Computed values

Bi2Sb2SeTe2S3, sheet; HSE06@PBE; computed widest gap near the Fermi level: 0.782 eV; computed gap between filled and empty levels: 0.782 eV
Ba2S3(110) slab in I4_1md, no. 109, 8.6 Å film; PBEsol; computed band gap: 2.10 eV